Simulation summary

- ZrNi2Ga, (110) film, about 8 Å thick: LDA calculated Eg 0.0 eV
- Ni2 Sb1 Sn1(010) surface (Pbcm, No. 57), 10.2 Å thin film: r2SCAN work function 4.6 eV
- Pt2AuSn4 (R-3m): PBEsol softest optical mode frequency at q = 0 (negative if unstable) 42.15 cm^-1
- Mg1 O3 Zn2 (P3m1, No. 156), substitutional Ag impurity at the Zn site (site 4 of 4), site fraction 1/16: HSE06 (remark: doubtful: it includes the strain energy of another functional's geometry) energy of substitution 4.7 eV
- Ga2 Li10 S7 Se1 (P-1, No. 2), middle dopant–dopant configuration: OFR2 (remark: doubtful: it includes the strain energy of another functional's geometry) pair interaction energy (negative = attractive) -0.013 eV
- zinc orthosilicate (I-42d, No. 122): HISS calculated largest Eg near the Fermi energy 5.833 eV, calculated energy separation between the highest filled and lowest empty states 5.833 eV; vs experimental value: Zn2SiO4 (willemite, R-3): band gap = 5.4 eV
- Cu2HgSiS2Se2 (Fmm2), (110) surface, 13.9 Å film: r2SCAN conduction band minimum below the vacuum level 5.4 eV
- B4 Mo2 Zr1 (Immm, No. 71): SevenNet-0 (machine-learned potential) B0 261 GPa
- Hf1 O4 V1 (P2/c, No. 13), neutral antisite Hf on the vanadium sublattice, 24-atom host supercell, chemical potentials taken from the elemental phases: PBEsol ΔEf -2.6 eV
- Cl8 K3 Rb1 (P1, No. 1): PBEsol (remark: doubtful) electron band mass 1.22 m₀
- Al3 In2 N7 Sc2 (R-3m, No. 166), substitutional P impurity at the N site (next to 3 Al and 3 Sc), with 4.76% phosphorus: PBE0 calculated largest Eg near the Fermi energy 2.736 eV, calculated energy separation between the highest filled and lowest empty states 2.736 eV
- Cu2CrS4 (P-42m), sheet, 1 layer: HISS ionization potential 6.3 eV
- Ba1 Co1 Ga6 (P4/mmm, No. 123), substitutional Cu impurity at the Co site, site fraction 1/4: PBEsol energy of substitution -0.1 eV
- O8 Ru3 Sr2(110) surface (C2/m, No. 12), 16.2 Å thin film: HISS (remark: doubtful: this k-mesh is coarse for a metal) conduction band minimum below the vacuum level 2.7 eV
- N6 Ti1 Zr5 (P-3m1, No. 164), substitutional Hf impurity at the Ti site, site fraction 1/4: HSE06 density of electronic states g(E) within roughly 0.4 eV on either side of the Fermi level 0.280 states/eV per atom
- Ca1 F4 Mg1(110) surface (C2/c, No. 15), 9.6 Å thin film: MACE-MPA-0 (machine-learned potential) surface energy per unit area 0.6 J/m²